First-principles data

- Cu2WO4 in P-1: r²SCAN + spin-orbit coupling valence-band spin splitting Δ_v 0.00 meV, α (VB spin splitting) 0.00 eV Å, conduction-band spin splitting 0.00 meV, spin-splitting parameter α of the conduction band 0.00 eV Å
- K2SnI4 in Cmmm: r²SCAN + spin-orbit coupling valence-band spin splitting Δ_v 0.00 meV, α (VB spin splitting) 0.00 eV Å, conduction-band spin splitting 0.00 meV, spin-splitting parameter α of the conduction band 0.00 eV Å